Calculated properties

crystal  system  functional  remark  result
Cl occupying the oxygen site in a-InGaZnO4 cooled from the melt at 270 K/ps  E_F at the CBM, chemical potentials referenced to ½Cl2 and ½O2  HSE06 (relaxed in HSE06)  a learned potential made the glass; not checked against measurements  site-to-site variation (standard deviation) of ΔH_f for the defect with charge +1 0.74 eV
interstitial H in amorphous Ga-Zn oxide (Ga:Zn = 1:2)  Fermi level at the conduction band minimum, against ½H2  HSE06 (relaxed in HSE06)  a learned potential made the glass; not checked against measurements; some of its traps are shallow in r2SCAN, and may ionise in a larger cell  site-to-site variation (standard deviation) of ΔH_f for the defect with charge -1 0.25 eV
one F atom replacing one O atom in amorphous In-Ga-Zn oxide (In:Ga:Zn atomic ratio 4:1:1)  E_F at the CBM, chemical potentials referenced to ½F2 and ½O2  HISS  a learned potential made the glass; not checked against measurements; some sites trap no further electrons  site-to-site variation (standard deviation) of ΔH_f for the defect with charge +1 0.34 eV
H at an interstitial site in amorphous In-Ga-Zn oxide (In:Ga:Zn = 1:1:4 at. ratio)  E_F = E_CBM, μ = ½E(H2)  HISS  a learned potential made the glass; not checked against measurements  site-to-site variation (standard deviation) of ΔH_f for the defect with charge +1 0.27 eV; standard deviation of the formation energy over sites in charge state -1 (only hydride configurations counted for charge -1) 0.36 eV
one Cl atom replacing one O atom in amorphous In-Ga-Zn oxide (In:Ga:Zn atomic ratio 2:1:1)  E_F at the CBM, chemical potentials referenced to ½Cl2 and ½O2  DFT (r2SCAN)  a learned potential made the glass; not checked against measurements  site-to-site variation (standard deviation) of ΔH_f for the defect with charge +1 0.50 eV
interstitial O in amorphous In-Ga-Zn oxide (In:Ga:Zn = 3:1:1)  Fermi level at the conduction band minimum, against ½O2  DFT (r2SCAN)  a learned potential made the glass; not checked against measurements, and a related check on crystals missed  site-to-site variation (standard deviation) of ΔH_f for the defect with charge 0 0.21 eV; site-to-site variation (standard deviation) of ΔH_f for the defect with charge -2 0.40 eV
H-occupied O vacancy in amorphous In-Ga oxide with In:Ga = 1:1  E_F at the CBM, chemical potentials referenced to ½O2 and ½H2  HSE06 (relaxed in HSE06)  a learned potential made the glass; not checked against measurements  site-to-site variation (standard deviation) of ΔH_f for the defect with charge +1 0.39 eV
one F atom replacing one O atom in a-In2O3  E_F at the CBM, chemical potentials referenced to ½F2 and ½O2  hybrid DFT (HSE06)  a learned potential made the glass; not checked against measurements; some sites trap no further electrons  site-to-site variation (standard deviation) of ΔH_f for the defect with charge +1 0.34 eV
O vacancy holding two H in amorphous In-Ga-Zn oxide (In:Ga:Zn = 4:2:3)  E_F at the CBM, chemical potentials referenced to ½O2 and ½H2  HISS  a learned potential made the glass; not checked against measurements  site-to-site variation (standard deviation) of ΔH_f for the defect with charge +2 0.43 eV; site-to-site variation (standard deviation) of ΔH_f for the defect with charge 0 0.55 eV
H at an interstitial site in amorphous In-Ga-Zn oxide (In:Ga:Zn = 2:1:2 at. ratio)  E_F = E_CBM, μ = ½E(H2)  HISS  a learned potential made the glass; not checked against measurements; some of its traps are shallow in r2SCAN, and may ionise in a larger cell  site-to-site variation (standard deviation) of ΔH_f for the defect with charge -1 0.40 eV
an O vacancy in amorphous Ga-Zn oxide (Ga:Zn = 1:1)  Fermi level at the conduction band minimum, against ½O2  DFT (r2SCAN)  a learned potential made the glass; not checked against measurements  site-to-site variation (standard deviation) of ΔH_f for the defect with charge +2 0.86 eV; site-to-site variation (standard deviation) of ΔH_f for the defect with charge 0 0.35 eV
one N atom replacing one O atom in a-Ga2O3  E_F at the CBM, chemical potentials referenced to ½N2 and ½O2  hybrid DFT (HSE06)  a learned potential made the glass; not checked against measurements, and a related check on crystals missed  site-to-site variation (standard deviation) of ΔH_f for the defect with charge +1 0.41 eV; site-to-site variation (standard deviation) of ΔH_f for the defect with charge -1 0.30 eV